Q: What does r2SCAN on r2SCAN+rVV10 geometries give for an N atom (in a molecule with no bond to the surface; bonded to 3 C; accepting an H bond from O) of intact adsorbed NEt3 on Si(100)-(2×1), with one OH and one H on each dimer, and every OH on the same side of the row (coverage 0.85 per nm²) (remark: the surface is metastable, as it has a lower form)?
A: The initial-state Bader charge of N (no core hole) is -1.11 e, the Q_Bader of N (final state, incl. core-hole charge) is -1.13 e and the Bader electrons gained by the adsorbate upon core-hole creation (overestimates the charge transfer) is 0.13.

Q: What does r2SCAN on r2SCAN+rVV10 geometries give for an N atom (bonded to 2 C and Hf, and to Hf of the surface) of intact adsorbed HfCp(NMe2)3 on hydroxylated (001) face of monoclinic-phase HfO2 bearing 7.6 bridging OH groups per square nanometer (adsorbed at an areal density of 0.95/nm²) (remark: partly dissociated, with a bond stretched by over 18%; at best metastable, as a reacted form is lower)?
A: The initial-state Bader charge of N (no core hole) is -1.29 e, the Q_Bader of N (final state, incl. core-hole charge) is -1.21 e and the Bader electrons gained by the adsorbate upon core-hole creation (overestimates the charge transfer) is 0.19.

Q: What does r2SCAN on r2SCAN+rVV10 geometries give for an N atom (bonded to 2 C and Hf, and to Al of the surface; one of 3 alike) of intact adsorbed Hf(NMe2)4 on bare AlN(10-10) (coverage 0.59 per nm²) (remark: partly dissociated, with a bond stretched by over 18%)?
A: The initial-state Bader charge of N (no core hole) is -1.42 e, the Q_Bader of N (final state, incl. core-hole charge) is -1.29 e, the Bader electrons gained by the adsorbate upon core-hole creation (overestimates the charge transfer) is 0.19 and the initial-state N 1s CLS range over like atoms (max − min) is 0.26 eV.

Q: What does r2SCAN on r2SCAN+rVV10 geometries give for an N atom (in C2H6N; bonded to 2 C, and to Ti of the surface) of the adsorbed product of the step SiH(NMe2)3 → SiH(NMe2)2* + NMe2* on pristine TiN (100) facet (adsorbed at an areal density of 0.86/nm²) (remark: the program warned about the relaxation's electronic state; the product may have lower forms)?
A: The initial-state Bader charge of N (no core hole) is -1.23 e, the Q_Bader of N (final state, incl. core-hole charge) is -1.19 e and the Bader electrons gained by the adsorbate upon core-hole creation (overestimates the charge transfer) is 0.56.